Mo2N (molybdenum nitride) (space group I41/amd), Si solute, rich limits set by the pure elements or spontaneous vacancies, ignoring other compounds | r2SCAN (remark: not checked against measurements; the host's order may not be its lowest; the perfect host can distort, which makes this less sure; a lower, rearranged form of the interstitial may be missing; a lower, disordered structure isn't counted; this route is in doubt) | equilibrium E_a for interstitial diffusion from the ground-state site, Mo-rich: 4.79 eV | equilibrium E_a for interstitial diffusion from the ground-state site, N-rich: 4.82 eV
unsupported (001) thin film of I41/amd anatase TiO2 with a thickness of 6 metal-atom layers, bare | r²SCAN on r²SCAN+rVV10 geometries (remark: not checked against measurements; these methods wrongly put other TiO2 phases below rutile) | total energy minus that of the bulk rutile (P42/mnm) phase: 306.6 meV per cation | bulk energy difference ΔE (parent crystal minus P42/mnm rutile): -42.5 meV per cation